According to rev-vdW-DF2, BiSb5Se9 (space group P31m, No. 157) has a mixing energy relative to Bi2Se3 and Sb2Se3 in the P-3m1 structure of -0.083 meV/atom.